First-principles data

We ran rev-vdW-DF2 on Al 4-mer on clean Si(100) reconstructed p(2×2) with buckled dimers (lowest form found, unreacted with the surface) (remark: the same calculation in r2SCAN+rVV10 missed its lab check) and found that its energy released per atom when isolated adatoms aggregate into the cluster (positive if exothermic) is 0.47 eV, its detachment energy of one atom to an isolated adatom is 0.43 eV, its formation energy per atom with respect to bulk metal is -0.12 eV and its splitting energy into 2-atom + 2-atom adsorbed clusters is 0.02 eV.